First-principles data

* tetragonal Li<sub>2</sub>AgSbSe<sub>4</sub> (I-4), 121Sb Mössbauer effect: r2SCAN+rVV10 isomer shift (IS) at the Sb site relative to InSb 1.03 mm/s, antimony nuclear quadrupole coupling e²Qq -0.51 mm/s, antimony electric field gradient (V<sub>zz</sub>) 1.16 ×10²¹ V/m², η of the EFG at Sb 0.00
* ScZr2TaO (P4/mmm): r²SCAN partial DOS of Sc 3d states at E<sub>F</sub> per eV and Sc atom 0.35, partial DOS of Zr 4d states at E<sub>F</sub> per eV and Zr atom 0.53, partial DOS of Ta 5d states at E<sub>F</sub> per eV and Ta atom 0.97, partial DOS of O 2p states at E<sub>F</sub> per eV and O atom 0.017
* orthorhombic MgHf<sub>5</sub>Ru<sub>6</sub> (Immm): r²SCAN magnesium electric field gradient (V<sub>zz</sub>) -0.05 ×10²¹ V/m², η of the EFG at Mg 0.71, size of the Mg NMR quadrupolar coupling C<sub>Q</sub> 0.222 MHz, frequency of the uppermost Mg NQR line 0.062 MHz
* Ba7Ru4O15Br2 (R-3m): r²SCAN ε<sub>1</sub> at 633 nm 4.1, dielectric loss factor ε″ at 633 nm wavelength 0.42